Computed values

r²SCAN+D3(BJ)+SOC predicts that a neutral F interstitial (F_i) in ordered Si1.5Ge0.5C (space group P-4m2, tetragonal) (48-atom cell, chemical potentials of the pure elements) (remark: doubtful: it includes the strain energy of another functional's geometry) has a formation energy of -2.0 eV.

PET-OMat-S (machine-learned potential) predicts that a neutral Pt-on-Sn antisite defect (PtSn) in CoPt9Sn2 (space group P4/mmm, tetragonal) (24-atom cell, chemical potentials of the pure elements) (remark: not the ground state) has a formation energy of 1.4 eV.

HSE06 hybrid DFT predicts that a neutral Ti vacancy (next to 3 O) in Ti8CO4 (space group P-4m2) (26-atom cell, from the pure elements) (remark: doubtful: it includes the strain energy of another functional's geometry) has a formation energy of 1.6 eV.

DFT (PBEsol) predicts that a neutral Sn vacancy (site 1 of 2) in Pb3Sn2HgTe6 (space group Pm) (24-atom cell, from the pure elements) has a formation energy of 1.2 eV.

r2SCAN meta-GGA predicts that a neutral Cu interstitial (Cu_i) in 4H-GeC (in the germanium-rich limit, using a cell of 32 atoms) has a formation energy of 6.1 eV.

HSE06 hybrid DFT gives a neutral Cd-on-Te antisite (site 1 of 6) in Cd3Hg2ZnTe6 (space group Pm) (24-atom cell, from the pure elements) (remark: doubtful: it includes the strain energy of another functional's geometry) a formation energy of 2.6 eV.

r2SCAN meta-GGA predicts that a neutral Sn vacancy (VSn) in ScZrSnC (space group P-3m1, trigonal) (32-atom cell, chemical potentials of the pure elements) has a formation energy of 2.1 eV.

DFT (PBEsol) predicts that a neutral N interstitial (N_i) in SrSi2-type BaSi2 (in the silicon-rich limit, using a cell of 24 atoms) (remark: doubtful) has a formation energy of -0.8 eV.

vdW-DF-cx predicts that the neutral In self-interstitial (In_i) in Au2AgIn2 (space group Pmmn, orthorhombic) (30-atom cell, chemical potentials of the pure elements) (remark: doubtful: it includes the strain energy of another functional's geometry) has a formation energy of 0.3 eV.

rev-vdW-DF2 predicts that the neutral In self-interstitial (In_i) in Ca2AgIn5 (space group I4/mmm, tetragonal) (32-atom cell, chemical potentials of the pure elements) (remark: doubtful: it includes the strain energy of another functional's geometry) has a formation energy of -0.1 eV.

r2SCAN meta-GGA gives a neutral Pt vacancy (VPt) in BaPtGa3 (space group I4mm, tetragonal) (25-atom cell, chemical potentials of the pure elements) a formation energy of 2.3 eV.

r2SCAN meta-GGA predicts that a neutral He interstitial (He_i) in LaSnBi2 (space group P4/mmm, tetragonal) (32-atom cell, chemical potentials of the pure elements) has a formation energy of 1.3 eV.

r²SCAN+rVV10 gives a neutral Ba vacancy in BaSrZnWO6 (space group F-43m) (40-atom cell, from the pure elements) a formation energy of 10.2 eV.

PET-OMat-S (machine-learned potential) gives a neutral Al vacancy (VAl) (site 1 of 2) in In2Al2N3P (space group P3m1, trigonal) (32-atom cell, chemical potentials of the pure elements) a formation energy of 5.1 eV.

WC gives a neutral Si-on-Rh antisite defect (SiRh) in Zr2Rh3Si (space group R-3m, rhombohedral) (24-atom cell, chemical potentials of the pure elements) (remark: doubtful: it includes the strain energy of another functional's geometry) a formation energy of 0.4 eV.

SCAN+rVV10 predicts that a neutral O interstitial (O_i) in Ga6NP5 (space group C222, orthorhombic) (24-atom cell, chemical potentials of the pure elements) (remark: doubtful: it includes the strain energy of another functional's geometry) has a formation energy of -1.6 eV.

HSE06 hybrid DFT gives a neutral Zn vacancy (site 1 of 4) in YPd4Zn8 (space group C2/m) (26-atom cell, from the pure elements) (remark: doubtful: it includes the strain energy of another functional's geometry) a formation energy of 0.9 eV.

r2SCAN meta-GGA predicts that a neutral Br interstitial in Cs2SrMnBr6 (space group P-3m1) (30-atom cell, from the pure elements) has a formation energy of 0.0 eV.

SOGGA predicts that a neutral In-on-Ni antisite defect (InNi) (next to 8 In and 3 Ni) in Ni5AgIn9 (space group P31m, trigonal) (30-atom cell, chemical potentials of the pure elements) (remark: doubtful: it includes the strain energy of another functional's geometry) has a formation energy of 1.5 eV.

MS-PBEl predicts that a neutral B interstitial (B_i) in MgHfPt14 (space group P4/mmm, tetragonal) (32-atom cell, chemical potentials of the pure elements) (remark: doubtful: it includes the strain energy of another functional's geometry) has a formation energy of -0.5 eV.

r²SCAN+SOC gives a neutral Au vacancy (VAu) (site 1 of 2) in PdAu4In2 (space group Cmmm, orthorhombic) (28-atom cell, chemical potentials of the pure elements) (remark: doubtful: it includes the strain energy of another functional's geometry) a formation energy of 0.7 eV.

r²SCAN+D3(BJ) predicts that a neutral Mo vacancy (VMo) (site 4 of 4) in TaMo4CN4 (space group P3m1, trigonal) (40-atom cell, chemical potentials of the pure elements) has a formation energy of 3.4 eV.

r²SCAN+SOC gives a neutral Ca vacancy in CaYPd6 (space group P4/mmm) (32-atom cell, from the pure elements) (remark: doubtful: it includes the strain energy of another functional's geometry) a formation energy of 3.8 eV.

PET-OMat-S (machine-learned potential) predicts that a neutral In vacancy (site 6 of 6) in In3NPSb (space group Cm) (36-atom cell, from the pure elements) has a formation energy of 2.8 eV.

r2SCAN meta-GGA predicts that a neutral Al-on-Si antisite defect (AlSi) in PtAl4Si (space group R-3m, rhombohedral) (24-atom cell, chemical potentials of the pure elements) has a formation energy of 0.3 eV.

DFT (PBEsol) gives a neutral W-on-Al antisite defect (WAl) in W5AlN6 (space group P3m1, trigonal) (48-atom cell, chemical potentials of the pure elements) a formation energy of 2.5 eV.

LAK gives a neutral N vacancy (VN) (site 3 of 4) in YSc4GaN6 (space group P2/m, monoclinic) (24-atom cell, chemical potentials of the pure elements) (remark: doubtful: it includes the strain energy of another functional's geometry) a formation energy of 4.5 eV.

HSE06 hybrid DFT predicts that a neutral Cl-on-Pd antisite defect (ClPd) in K2PdF3Cl (space group Amm2, orthorhombic) (28-atom cell, chemical potentials of the pure elements) (remark: doubtful: it includes the strain energy of another functional's geometry) has a formation energy of 4.3 eV.

r2SCAN meta-GGA predicts that a neutral H interstitial (H_i) in Fe15Pd (space group Pm-3m, cubic) (in the iron-rich limit, using a cell of 32 atoms) has a formation energy of 0.1 eV.

PET-MAD-S 1.6 (machine-learned potential) predicts that a neutral Zr vacancy (VZr) in ordered Zr0.8Ti0.2N (space group I4/m, tetragonal) (30-atom cell, chemical potentials of the pure elements) has a formation energy of 2.8 eV.

PET-MAD-S 1.6 (machine-learned potential) predicts that a neutral Cu interstitial in In3Al5P6Sb2 (space group Cm) (48-atom cell, from the pure elements) (remark: doubtful: a label or description may not fit the structure that was computed) has a formation energy of 1.8 eV.

r2SCAN meta-GGA predicts that a neutral Hf vacancy (VHf) in Hf4TiCN4 (space group I4/m, tetragonal) (30-atom cell, chemical potentials of the pure elements) has a formation energy of 2.7 eV.